Simulation summary

Calculations on SrBO3 (space group P1) with LDA yield a formation enthalpy of -2.75 eV/atom.
With PET-OMat-S (machine-learned potential), we obtain for Pd2AgZn (space group P4/mmm) a shear modulus (VRH average) of 38.69 GPa, a Hill-averaged Young's modulus of 105.2 GPa, an elastic constant C11 of 164.9 GPa, an elastic constant C12 of 94.66 GPa, an elastic constant C13 of 118.8 GPa and an elastic constant C33 of 136.0 GPa.
With PBEsol, we obtain for TiVMoPt (space group F-43m) (remark: without LO-TO splitting) a maximum zone-center phonon frequency (no LO-TO splitting) of 249 cm⁻¹.
With r2SCAN, we obtain for TiSe (space group P-6m2) a density of states N(E) averaged over approximately EF ± 0.2 eV of 0.193 states/eV per atom and a ⟨vF⟩ of 2.271 10⁵ m/s.